Computed values

reaction CoCp2(g) + 1/3 (CH3)2NNH2(g) → Co(s) + 2 CpH(g) + 2/3 HCN(g) | rev-vdW-DF2 (remark: this method missed its lab check, putting depositions too far uphill) | reaction energy (electronic): 0.64 eV | reaction free energy ΔG(T = 200 °C, p_i = 1 bar for each gas): -0.48 eV | reaction free energy ΔG(T = 300 °C, p_i = 1 bar for each gas): -0.69 eV | reaction free energy ΔG(T = 400 °C, p_i = 1 bar for each gas): -0.90 eV
reaction 9 ZrSi2(s) + Zr(N(CH3)2)3Cp(g) → 7 ZrSi(s) + 11 SiC(s) + 3 ZrN(s) + 23/2 H2(g) | r2SCAN+rVV10//rev-vdW-DF2 (remark: this method missed its lab check, putting depositions too far uphill) | reaction energy (electronic): -9.40 eV | reaction free energy ΔG(T = 200 °C, p_i = 1 bar for each gas): -16.69 eV | reaction free energy ΔG(T = 300 °C, p_i = 1 bar for each gas): -17.68 eV | reaction free energy ΔG(T = 400 °C, p_i = 1 bar for each gas): -18.70 eV
reaction Ru(tmm)(CO)3(g) + 11 H2O(g) → Ru(s) + 7 CO2(g) + 14 H2(g), tmm: trimethylenemethane | rev-vdW-DF2 (remark: this method missed its lab check, putting depositions too far uphill) | reaction energy (electronic): 3.61 eV | reaction free energy ΔG(T = 200 °C, p_i = 1 bar for each gas): -3.24 eV | reaction free energy ΔG(T = 300 °C, p_i = 1 bar for each gas): -4.16 eV | reaction free energy ΔG(T = 400 °C, p_i = 1 bar for each gas): -5.12 eV
overall reaction W(CH3)6(g) + 3 N2H4(g) → W(s) + 6 HCN(g) + 12 H2(g) | rev-vdW-DF2 (remark: this method missed its lab check, putting depositions too far uphill) | reaction energy (electronic): 6.34 eV | reaction free energy ΔG(T = 200 °C, p_i = 1 bar for each gas): -5.04 eV | reaction free energy ΔG(T = 300 °C, p_i = 1 bar for each gas): -6.85 eV | reaction free energy ΔG(T = 400 °C, p_i = 1 bar for each gas): -8.69 eV